Simulation summary

At the r2SCAN0 level, triclinic Zn4SnGeSi2N8 (P1) (remark: doubtful: it includes the strain energy of another functional's geometry) shows a ΔH_mix relative to Zn2GeSiN4 (Pc) and Zn2SnSiN4 (Pc) of 0.730 meV per atom.